Calculated properties

| Compound | Symmetry | Case | Theory | Remark | Result | experimental value |
|---|---|---|---|---|---|---|
| cubic TiHfMgBaO₆ | F4̄3m, No. 216 | - | MACE-MPA-0+D3(BJ) (machine-learned potential) | - | frequency of the lowest Γ-point optical mode (negative values denote imaginary frequencies) -253.3 cm-1 | - |
| diamond (carbon) | - | [110] axis strained uniaxially by -0.5% | GW (G0W0@PBE) | - | computed energy gap 5.4 eV | C (diamond, Fd-3m): band gap = 5.47 eV (undoped) |
| monoclinic CrMoO₅S | Pm, No. 6 | -0.5% equibiaxial strain in (001) | DFT-LDA | doubtful: it relaxed to a cell whose proportions differ from the given one's by over 8% | energy difference ΔE with respect to the unstrained lattice 0.362 meV atom⁻¹; half-trace of the in-plane stress tensor (compression negative) -0.754 GPa | - |
| SnCSi6 | R3m | - | revPBE | doubtful | density of states within about 0.2 eV of the Fermi energy 0.080 states/eV per atom | - |